Calculated properties

crystal & symmetry & case & method & remark & work function Φ [eV] \\
\hline
(0001)-oriented In₇Mg₂ surface & P3̄1m, trigonal & thickness t = 21.9 Å & HISS & doubtful: the k-mesh, or the interpolation on it, may be too coarse & 4.13 \\
(110)-oriented Ge₂IrNi surface & Pmc2₁, orthorhombic & thickness t = 9.1 Å & DFT (PBEsol) & - & 4.61 \\
Y2PdGe & P21/m & (001) surface, 14.5 Å film & optB88-vdW & - & 2.78 \\
(110)-oriented FeSc₅ surface & C2/m, monoclinic & thickness t = 12.2 Å & vdW-DF-C09 & - & 2.21 \\
(112̄0)-oriented S₃Zr₂ surface & R3̄, rhombohedral & thickness t = 12.3 Å & r2SCAN+SOC & - & 4.46 \\
BiMgZn & C2/m, monoclinic & two-dimensional crystal, 2-layer stack & DFT-LDA & - & 4.20 \\
TaNi2Al & Fm-3m & (110) surface, 6.3 Å film & MGGAC & - & 4.55 \\
Fe2Pt3 & Fdd2 & (010) surface, 6.5 Å film & BLYP & - & 4.14 \\